Within PET-OMAD-S (machine-learned potential), IrO2 (P42/mnm) (-2.4% biaxial strain in the (110) plane) is found to have an E_strain of 28.80 meV atom⁻¹ and a mean in-plane normal stress in the tension-positive convention of -19.23 GPa.